First-principles data

DFT-HSE06 predicts that triclinic La2Bi7O14 [P1, No. 1] has a calculated band gap of 1.19 eV. DFT-r2SCAN predicts that rhombohedral Sc8CSe3S3 [R-3m, No. 166] has a real part ε1 of the complex permittivity for 633 nm light of -2.4 and an imaginary part of the dielectric constant at a wavelength of 633 nm of 7.9. DFT-r2SCAN gives monoclinic Nb10C7 [C2/m, No. 12] a DOS at the Fermi level of 0.34 per eV per atom. DFT-r2SCAN predicts that tetragonal TiV5Mo4 [P4/mmm, No. 123] has a plasma frequency of 5.42 eV, a r.m.s. Fermi speed of 4.29 ×10⁵ m/s, a bulk resistivity × electron mean free path of 7.89 ×10⁻¹⁶ Ω m², an ωp,min of 3.75 eV, a maximum Drude plasma frequency of 6.09 eV and a ρλ product along the best axis of 6.24 ×10⁻¹⁶ Ω m².